rev-vdW-DF2//r2SCAN+rVV10 run on amorphous MoO3 with 4.1 OH per nm² (a model of molybdenum's native oxide), carrying the product of Ru(chd)(CO)3 → Ru(chd)(CO)2* + CO, reaction Ru(chd)(CO)2* + H2 → Ru(chd)(CO)2(H2) (which leaves the surface), supercell area of 1.46 nm² (remark: not checked against measurements; its electronic state is in doubt; one patch of a glass that a learned potential made; the precursor's own reaction is doubtful) finished: adsorbed-product state energy with respect to the isolated reactants = 0.39 eV, E_des of the gaseous product = 0.82 eV
optB88-vdW//r2SCAN+rVV10 run on a-HfO2 slab with 6.7 surface OH per nm², reaction [C7H5O2]* + HfCl4 → Cl* + [C7H5O2]HfCl3* at a full inhibitor layer of benzoic acid (bound by PhCOOH + OH* → C7H5O2* + H2O; 5.0 per nm²), less one molecule per cell,, supercell area of 1.19 nm² (remark: not checked against measurements; in the adsorbed product the ligand only bridges to the surface; one patch of a glass that a learned potential made; other bonds change too) finished: adsorbed-product state energy with respect to the isolated reactants = -0.41 eV
rev-vdW-DF2//r2SCAN+rVV10 run on bare TiN(100) slab, reaction Mo(CO)6 → Mo(CO)5* + CO* at a full inhibitor layer of benzenethiol (bound by PhSH → C6H5S* + ½ H2; 2.8 per nm²), supercell area of 1.78 nm² (remark: not checked against measurements; the inhibitors move aside, over an unknown barrier) finished: adsorbed-product state energy with respect to the isolated reactants = 0.28 eV
HSE06-D3(BJ)//r2SCAN+rVV10 run on α-cristobalite SiO2(101) with 4.9 Cl per nm², reaction MoOCl4 → MoOCl4(Cl)* (in which the surface's Si-Cl bond parts, with what it took from the surface in brackets), 1.63 nm² cell (remark: not checked against measurements) finished: adsorbed-product state energy with respect to the isolated reactants = -0.11 eV
optB88-vdW//r2SCAN+rVV10 run on clean (110) facet of Mo, reaction C4H11OSi* → CH3* + C3H8OSi* at a full inhibitor layer of methoxytrimethylsilane (bound by SiMe3(OMe) → SiC4H11O* + ½ H2; 2.6 per nm²), supercell area of 1.54 nm² (remark: r2SCAN+rVV10 missed its lab check on layers' densities and losses; other bonds change too; the products may lie far above their lowest places) finished: ΔE_rxn to the adsorbed products = 0.29 eV
optB88-vdW//r2SCAN+rVV10 run on clean (110) facet of Cu, reaction MoO2Cl2 → MoO2Cl* + Cl* at a full inhibitor layer of aniline (bound by aniline → C6H6N* + ½ H2; 3.7 per nm²), less one molecule per cell,, supercell area of 1.08 nm² (remark: not checked against measurements) finished: adsorbed-product state energy with respect to the isolated reactants = -2.51 eV
r2SCAN+rVV10 run on bare W(110), reaction Ru(tmm)(CO)3 → C7H5O3Ru* + H* (by C-H scission; Ru(tmm)(CO)3 = tricarbonyl(trimethylenemethane)ruthenium) at a full inhibitor layer of aniline (bound by aniline → C6H6N* + ½ H2; 2.7 per nm²), 1.48 nm² cell (remark: not checked against measurements) finished: adsorbed-product state energy with respect to the isolated reactants = 0.26 eV
rev-vdW-DF2//r2SCAN+rVV10 run on clean (0001) facet of Ru, reaction HfCp2Me2 → C12H15Hf* + H* (by C-H scission; HfCp2Me2 = bis(cyclopentadienyl)dimethylhafnium) at a full inhibitor layer of acetic acid (bound by AcOH → C2H3O2* + ½ H2; 7.6 per nm²), less one molecule per cell,, supercell area of 1.57 nm² (remark: not checked against measurements; a product has no bond to the surface, and might desorb; includes a rearrangement of the surface; other bonds change too; the inhibitors move aside, over an unknown barrier) finished: adsorbed-product state energy with respect to the isolated reactants = 0.37 eV
HSE06-D3(BJ)//r2SCAN+rVV10 run on Si0.5Ge0.5(100)-2×1 surface with one hydrogen atom bonded to each end of every dimer, reaction Si-H* + PH2(tBu) → Si-PH(tBu)* + H2 (PH2(tBu) = (tert-butyl)phosphine), supercell area of 1.22 nm² (remark: not checked against measurements; one random arrangement of the alloy) finished: ΔE, separated reactants → separated products = -0.49 eV
HSE06-D3(BJ)//r2SCAN+rVV10 run on (0001) face of beta-Si3N4 carrying 6.0 silicon-hydrogen bonds and 6.0 NH groups per square nanometre, reaction N-H* + Hf(NMe2)4 → N-Hf(NMe2)3* + HNMe2 (Hf(NMe2)4 = tetrakis(dimethylamido)hafnium), supercell area of 1.50 nm² (remark: not checked against measurements) finished: ΔE, separated reactants → separated products = -0.55 eV, overall energy change from isolated reactants to isolated products (with annealing of the surface) = -0.86 eV
HSE06-D3(BJ)//r2SCAN+rVV10 run on W native oxide, modeled as a-WO3 with 4.1 OH/nm², reaction O-H* + HfCl4 → O-HfCl3* + HCl at a full inhibitor layer of trimethoxy(propyl)silane (bound by Si(nPr)(OMe)3 + H* → SiC5H13O2* + CH4O; 2.0 per nm²), supercell area of 1.46 nm² (remark: not checked against measurements; one patch of a glass that a learned potential made) finished: adsorbed-product state energy with respect to the isolated reactants = -0.62 eV, ΔE, separated reactants → separated products = -0.34 eV
optB88-vdW//r2SCAN+rVV10 run on Si(100)-(2×1), with one NH2 and one H on each dimer, and every NH2 on the same side of the row, reaction [C4H9S]* + Ru(EtCp)2 → EtCp* + [C4H9S]Ru(EtCp) (Ru(EtCp)2 = bis(ethylcyclopentadienyl)ruthenium) at a full inhibitor layer of butanethiol (bound by BuSH + NH2* → C4H9S* + NH3; 3.4 per nm²), less one molecule per cell,, 1.18 nm² cell (remark: not checked against measurements) finished: ΔE, separated reactants → separated products = 2.21 eV
rev-vdW-DF2//r2SCAN+rVV10 run on disordered RuO2 layer on Ru(0001), with 3.8 OH per nm² (a model of ruthenium's native oxide), reaction HfCp2Cl2 → Hf(C5H5)2Cl* + Cl* (HfCp2Cl2 = dichlorobis(cyclopentadienyl)hafnium), 1.57 nm² cell (remark: not checked against measurements; its electronic state is in doubt; one patch of a glass that a learned potential made) finished: adsorbed-product state energy with respect to the isolated reactants = -1.28 eV
optB88-vdW//r2SCAN+rVV10 run on clean (111) face of CoSi2 exposing a Si-Co-Si triple layer, reaction Hf(NMe2)4 → C8H23HfN4* + H* (by C-H scission; Hf(NMe2)4 = tetrakis(dimethylamido)hafnium) at a full inhibitor layer of butanethiol (bound by BuSH → C4H9S* + H*; 3.6 per nm²), supercell area of 1.10 nm² (remark: not checked against measurements; a product has no bond to the surface, and might desorb) finished: adsorbed-product state energy with respect to the isolated reactants = 0.48 eV
rev-vdW-DF2//r2SCAN+rVV10 run on clean (111) facet of Rh, reaction MoO2Cl2 → MoO2Cl* + Cl* at a full inhibitor layer of (dimethylamino)trimethylsilane (bound by SiMe3(NMe2) → SiC5H14N* + ½ H2; 2.0 per nm²), less one molecule per cell,, supercell area of 0.99 nm² (remark: not checked against measurements; its electronic state is in doubt; r2SCAN+rVV10's magnetism here may be an artefact) finished: adsorbed-product state energy with respect to the isolated reactants = -2.59 eV
rev-vdW-DF2//r2SCAN+rVV10 run on wurtzite CoO(0001) with 5.7 bridging OH per nm² (a model of cobalt's native oxide), reaction O-H* + MoO2Cl2 → O-MoO2Cl* + HCl at a full inhibitor layer of butanethiol (bound by BuSH + OH* → C4H9S* + H2O; 5.7 per nm²), less one molecule per cell,, 1.40 nm² cell (remark: not checked against measurements; this method nearly closes the oxide's gap) finished: ΔE, separated reactants → separated products = -0.18 eV